DFT results

## ordered In₀.₂Al₀.₈P (No. 160), external pressure of 4.5 GPa
Hartree-Fock results
mean atomic volume: 21.3 Å³/atom

## Au₆In (No. 123)
DFT (r2SCAN) results
mean atomic volume: 19.4 Å³/atom

## TaCo₂P₂ (No. 164)
hybrid DFT (HSE06) results
remark: without LO-TO splitting
highest phonon wavenumber at q = 0 (without LO–TO splitting): 439 cm^-1

## Pd₅Ga (No. 189)
PET-MAD-S 1.6 (machine-learned potential) results
remark: without LO-TO splitting
highest phonon wavenumber at q = 0 (without LO–TO splitting): 216 cm^-1

## VMo (No. 221)
hybrid DFT (HSE06) results
remark: doubtful: it includes the strain energy of another functional's geometry
ΔH_mix from the Im3̄m end members Mo and V: -148.1 meV atom⁻¹

## GaHCl (No. 139)
DFT-PBEsol results
lowest Γ-point phonon frequency excluding acoustic modes (imaginary reported as negative): 24.25 cm^-1
mean electronic dielectric constant ε_∞: 3.929
mean long-wavelength refractive index: 1.982
birefringence n_∥ − n_⊥ relative to the optic axis: -0.393

## NbCoGa₂ (No. 123)
OFR2 results
remark: doubtful: it includes the strain energy of another functional's geometry
E_f: -0.28 eV per atom

## Ag₂CdSiSe₃Te (No. 8), under biaxial strain of +1.5% in the (100) plane
SOGGA results
calculated minimum vertical band gap: 0.277 eV